Computed values

Fe2Co3Ge in P-3m1
functional: r2SCAN
net magnetic moment μ: 1.8 μ_B/atom

La2MgTcO6 in C2/m
functional: r2SCAN
net magnetic moment μ: 0.0 μ_B/atom

CaNp(PO4)2 in C2
functional: r²SCAN+U
net magnetic moment μ: 0.2 μ_B/atom

RhPd8Ag2 in C2/m
functional: r2SCAN
net magnetic moment μ: 0.4 μ_B/atom

MnTa2Te6 in C2/m
functional: r²SCAN+rVV10
net magnetic moment μ: 0.0 μ_B/atom

CaTiTa(PO4)3 in R3c
functional: r²SCAN+U
net magnetic moment μ: 0.0 μ_B/atom

ordered LaGa0.5Al0.5 in P2_1/m
functional: r2SCAN
net magnetic moment μ: 0.1 μ_B/atom

Tl2MnCrF6 in I4/mmm
functional: r²SCAN+U
net magnetic moment μ: 0.0 μ_B/atom

CeRuH4 in Cmcm
functional: r2SCAN
net magnetic moment μ: 0.2 μ_B/atom

Rb3PbNi2F9 in P-3m1
functional: r²SCAN+U
net magnetic moment μ: 0.0 μ_B/atom

BaCo2P2 in I4/mmm
functional: r2SCAN
net magnetic moment μ: 0.2 μ_B/atom

BaPbMnS3 in Cmcm
functional: r²SCAN+rVV10
net magnetic moment μ: 0.0 μ_B/atom